## Zr8Ga4CN3 [P-3m1, #164], (10-12) surface plane
DFT (r2SCAN) results
E_surf: 1.82 J/m²